ordered In0.5Ga0.5Te, 2D sheet | rev-vdW-DF2 | VBM depth below vacuum: 5.4 eV
Mo1 S6 W2, 2D sheet, in-plane uniaxial ε = +1.6%, ⊥ shortest lattice translation | PBE | VBM depth below vacuum: 5.6 eV
Bi2 S3, 2D sheet, biaxial in-plane strain ε = +1.2% | HSE06@PBE | VBM depth below vacuum: 6.8 eV
In3 S1 Se2, 2D sheet | r2SCAN (remark: doubtful) | VBM depth below vacuum: 6.4 eV
Ga1 In1 Se3, 2D sheet | LDA (remark: doubtful) | VBM depth below vacuum: 6.2 eV
Ga1 In2 Sb3 Te9, 2D sheet | HSE06@PBE (remark: doubtful: the step to a band edge, which was taken from another method's bands, may not hold here) | VBM depth below vacuum: 5.0 eV
Sc2 Se1 Te2, 2D sheet, in-plane uniaxial ε = -1.2%, ⊥ shortest lattice translation | PBEsol (remark: doubtful) | VBM depth below vacuum: 5.2 eV
Cl1 Ge1 P1 Sn1, 2D sheet | PBEsol | VBM depth below vacuum: 5.5 eV
H4MgCdO4, sheet, +1% biaxial strain in its plane | LDA | VBM depth below vacuum: 4.4 eV
ordered In0.5Ga0.5Se, 2D sheet | PBE (remark: doubtful) | VBM depth below vacuum: 5.9 eV
Bi1 Ge1 In1 Te4, 2D sheet | LDA (remark: doubtful) | VBM depth below vacuum: 5.2 eV
S1 Sn1, 2D sheet, +0.8% uniaxial strain along the shortest lattice vector | HSE06 | VBM depth below vacuum: 4.8 eV
Hf3ZrSe4Te4, sheet, +1.5% biaxial strain in its plane | PBEsol | VBM depth below vacuum: 4.9 eV
Ge1 Sb2 Se1 Te3, 2D sheet | HSE06 (remark: doubtful: the k-points may have missed a band edge, or a crossing of bands) | VBM depth below vacuum: 5.1 eV
Ge1 Te1, 2D sheet | r2SCAN | VBM depth below vacuum: 4.0 eV
O1 Pb1, 2D sheet, uniaxially strained by +2% along a shortest lattice vector, transverse dimensions unchanged | PBE0@PBE | VBM depth below vacuum: 6.1 eV